Simulation summary

CaZrAs2 [R-3m] was studied in PBEsol, where its phonon-limited resistivity at 300 K equals 29.8 μΩ cm.
Zr6Co2N [P21/c] was studied in r2SCAN, where its phonon-limited resistivity at 300 K equals 197.8 μΩ cm.
LaIrSi-type BaPtAs was studied in PBEsol, where its phonon-limited resistivity at 300 K equals 148.3 μΩ cm.
monoclinic ScZr5N6 [#12] was studied in r2SCAN, where its phonon-limited resistivity at 300 K equals 18.2 μΩ cm.
tetragonal SrHg2In2 [#139] was studied in PBEsol, where its phonon-limited resistivity at 300 K equals 18.1 μΩ cm.
Within r2SCAN, orthorhombic Li4ZnGa [#63] is found to have a phonon-limited resistivity at 300 K of 21.9 μΩ cm.
rhombohedral B13C2 was studied in r2SCAN, where its phonon-limited resistivity at 300 K equals 47.2 μΩ cm.
LaNiBN [P4/nmm] was studied in PBEsol, where its phonon-limited resistivity at 300 K equals 23.2 μΩ cm.